Compound & Symmetry & System & Theory & Result \\
\hline
GaSc3YN5 & R3m & - & PET-OMat-S (machine-learned potential) & elastic constant C44 77.22 GPa; Poisson's ratio from the Hill-averaged bulk and shear moduli 0.290; aggregate compressional wave velocity VP 7.687 km s⁻¹; transverse wave speed cT in a polycrystalline solid 4.182 km s⁻¹; elastic Debye temperature θD 610.0 K \\
TiFeLa2O6 & P4/mmm & at p = 3 GPa & DFT (PBE) & lattice constant a 5.559 Å; cell length c 3.891 Å; D_calc 6.595 g/cm3; mean nearest-neighbour distance 2.101 Å; minimum first-shell coordination distance d_min of Fe 1.945 Å; maximum distance from Fe to its first-shell neighbors 2.002 Å \\